r²SCAN run on rhombohedral Rb₄CdAsP (No. 160), using the K₄CdAsP cell parameters finished: mean distance to the nearest neighbour = 2.955 Å, mean distance from the Rb site to its first shell of neighbours = 3.689 Å